With HSE, we obtain for Cr at an interstitial site in Si (charge +1, spin 5/2, about Td symmetry, nucleus: Si with 4 Si at 2.33 to 2.35 Å, 4.8 Å from the atom with the most spin, mean of 4 alike) (remark: the isotropic part lacks core polarization) a principal ²⁹Si hyperfine value (smallest in size) of -3.16 MHz, a principal ²⁹Si hyperfine value (middle in size) of -3.16 MHz and a principal ²⁹Si hyperfine value (largest in size) of -3.80 MHz. With HSE, we obtain for a carbon divacancy in 3C-SiC (3C polytype, charge +1, spin 1/2, about Cs symmetry, nucleus: Si with 4 C at 1.88 to 1.92 Å, 3.1 Å from the atom with the most spin, mean of 2 alike) (remark: the isotropic part lacks core polarization) a principal ²⁹Si hyperfine value (smallest in size) of -7.48 MHz, a principal ²⁹Si hyperfine value (middle in size) of -7.57 MHz and a principal ²⁹Si hyperfine value (largest in size) of -10.2 MHz. With HSE, we obtain for a pair made of C incorporated on the Si sublattice and C incorporated on the Si sublattice in beta-Si3N4 (charge -1, spin 1/2, about C1 symmetry, nucleus: Si with 4 N at 1.72 to 1.74 Å, 2.58 Å from the atom with the most spin) (remark: this charge is never the stable one; the isotropic part lacks core polarization) a principal ²⁹Si hyperfine value (smallest in size) of -76.4 MHz, a principal ²⁹Si hyperfine value (middle in size) of -76.7 MHz and a principal ²⁹Si hyperfine value (largest in size) of -89.8 MHz. With HSE, we obtain for a pair made of an O vacancy and Ge incorporated on the Si sublattice in alpha-quartz SiO2 (charge +1, spin 1/2, about C1 symmetry, nucleus: Si with 4 O at 1.61 to 1.62 Å, 3.2 Å from the atom with the most spin) (remark: this charge is never the stable one; the isotropic part lacks core polarization) a principal ²⁹Si hyperfine value (smallest in size) of -22.6 MHz, a principal ²⁹Si hyperfine value (middle in size) of -22.6 MHz and a principal ²⁹Si hyperfine value (largest in size) of -29.3 MHz. Calculations on O on N's site in Si2N2O (Cmc21) (charge -2, spin 1/2, about C1 symmetry, nucleus: Si with 2 O at 1.66 to 1.78 Å and 2 N at 1.80 to 1.82 Å, with the most spin) with HSE (remark: this charge is never the stable one; the isotropic part lacks core polarization) yield a principal ²⁹Si hyperfine value (smallest in size) of -509 MHz, a principal ²⁹Si hyperfine value (middle in size) of -512 MHz and a principal ²⁹Si hyperfine value (largest in size) of -596 MHz.